Simulation summary

zincblende aluminum antimonide, Fe<sub>i</sub> center, 1×10^20 uncharged defects per cm³, each with 2 unpaired electrons; PBEsol (partly with r²SCAN force constants) + T-matrix and Boltzmann transport (remark: the same calculation in r2SCAN missed its lab check; leaves out scattering by the defect's spin or reorientation); phonon thermal conductivity k<sub>ph</sub> at 300 K for a Casimir length of 20 nm 4.09 W/(m·K); phonon thermal conductivity k<sub>ph</sub> at 300 K for a Casimir length of 100 nm 8.32 W/(m·K); phonon thermal conductivity k<sub>ph</sub> at 300 K for a Casimir length of 1000 nm 15.3 W/(m·K)
amorphous La2Hf2O7, reaction Hf-O + HF → Hf-F + H-O of one molecule with one Hf-O bond, lowest found in a search over such bonds; PBE0-D3(BJ) on r²SCAN+rVV10 geometries (remark: the same calculation in r2SCAN+rVV10 missed its lab check on reaction energies; a learned potential made the glass; the search is unsure in glasses with a metal; may be too high, as the bonds picked for it gave no value; the attacked bond doesn't fully break); overall reaction energy from the free gas molecule and guest-free glass to the product (negative if downhill) -1.53 eV
bare Mo(110), one impact of a neutral 75 eV Ar atom, incident along the normal, aimed at a point 0.1 Å from the highest Mo atom, on a line that passes 0.10 Å from Mo at the top and 1.47 Å from Mo 2.1 Å below the top, slab at 0 K, depths below the host's highest atom, negative above it; r²SCAN molecular dynamics (remark: one trajectory, not a mean); projectile KE after 0.7 fs 75.03 eV; projectile KE after 4.1 fs 75.03 eV; projectile KE after 7.5 fs 74.92 eV; projectile KE after 10.9 fs 73.77 eV; projectile KE after 14.5 fs 60.26 eV; projectile KE after 17.8 fs 9.43 eV
nickel [Fm-3m], interstitial phosphorus (P<sub>i</sub>) diffusion, FM order, PH<sub>3</sub>/H<sub>2</sub> atmosphere with 1 bar of each gas, extrapolated from the dilute limit with compound formation suppressed; RPBE + harmonic transition-state theory (remark: not checked against measurements); log₁₀ of the permeability Φ (atoms m⁻¹ s⁻¹) at 100 °C -5.8; log₁₀ of the permeability Φ (atoms m⁻¹ s⁻¹) at 400 °C 7.4; log₁₀ of the permeability Φ (atoms m⁻¹ s⁻¹) at 800 °C 13.7
slab model of the orthorhombic Pca21 ZrO<sub>2</sub> (101) surface (free-standing, 8 cation layers), polar axis along c, under +3% biaxial strain, 1 OH⁻ adsorbed on the positive surface and 1 H⁺ on the negative surface per 39 Å² cell; HSE06 on r²SCAN+rVV10 geometries (remark: not checked against measurements; the bare film is only metastable; sensitive to the arrangement of H); Δ(E<sub>vac</sub> − E<sub>VBM</sub>) relative to the bare film (bulk VBM, mean of the two faces) 0.40 eV
MgZnO2 (Pmc21) with F on 3.12% of the O sites (1.3×10²¹ cm⁻³), ordered alloy, periodic array of neutral dopants, site beside 2 Mg and 2 Zn, at the undoped r2SCAN lattice, site symmetry m, no spin-orbit coupling; LAK on r²SCAN geometries (remark: the same calculation in HSE06 missed its lab check; another form is close in energy, and other methods may prefer it); calculated energy gap change due to doping, between the band edges of host character -0.082 eV
HfSiO<sub>4</sub> (amorphous), reaction Si-O + H2S → Si-SH + H-O of one molecule with one Si-O bond, for one 1.63 Å Si–O bond chosen for a low-energy transition state, attacked Si bonded to 4 O, leaving O bonded to 1 Si and 1 Hf with a bond angle of 121°; transition-state theory on r²SCAN+rVV10 (remark: not checked against measurements; a learned potential made the glass; other bonds change too; the highest of 2 saddles; includes the molecule's move from another atom, where it may react more easily; rough, as the saddle's unstable mode wasn't resolved; no tunnelling or back reaction); lg A at 25 °C (prefactor A in s⁻¹, incl. ZPVE contribution) 12.0; lg A at 400 °C (prefactor A in s⁻¹, incl. ZPVE contribution) 12.3; lg A at 900 °C (prefactor A in s⁻¹, incl. ZPVE contribution) 12.4
Co(EtCp) adsorbed on Co/Si-terminated CoSi2(110); rev-vdW-DF2; net Bader charge of the adsorbate -0.11 e; work-function difference between the surface with and without the adsorbate, one adsorbate per 1.21 nm² -0.70 eV; highest harmonic wavenumber of the adsorbate 3150 cm-1
Ru(EtCp)(dmpd) adsorbed on Ru(0001) precovered with 7.5 CO per nm², 1.59 nm² cell, dmpd: 2,4-dimethylpentadienyl; rev-vdW-DF2 (remark: this method missed its lab check on clean surfaces); ΔE<sub>ads</sub> (negative for stable adsorption) -1.89 eV; change in adsorbate binding energy from the clean surface (positive = weakened, negative = strengthened) -0.39 eV
α-AlF<sub>3</sub>(01-12) at its sixfold-coordinated site, ligand transfer F* + Sn(acac)2 → acac* + SnF(acac), which hands acac to a top Al atom (originally bonded to 6 F), 1.92 nm² surface cell; ωB97M-V//r²SCAN+rVV10 (remark: not checked against measurements; the product has a lower form); reaction energy from the separated reactants to the separated products -1.01 eV; reaction energy of the product desorption step 2.77 eV
Rh(111) surface carrying 12.1 adsorbed nitrogen atoms per nm², with no termination before adsorption, reaction N(g) → N(surface), 0.75 nm² surface cell; RPBE//r²SCAN+rVV10 (remark: r2SCAN+rVV10 missed its lab check; a rebuilt layer, which a real surface needn't reach; r2SCAN+rVV10's magnetism here may be an artefact); average ΔE of reaction over the coverage range from zero to the present coverage -4.27 eV
HF/hydroxylated β-Ga<sub>2</sub>O<sub>3</sub>(010) (HF coverage 5.8 nm⁻², initial terminal OH 5.8 nm⁻², initial bridging OH 5.8 nm⁻²), 1.37 nm² surface cell; r²SCAN+rVV10 (remark: from a provisional projection; the starting surface has a lower form); average Ga-O back-bond ICOHP before surface modification (bonds that stay intact, surface Ga that receives 2 added F) -4.82 eV; mean ICOHP per intact Ga–O back bond in the modified surface, surface Ga carrying 2 added F -4.53 eV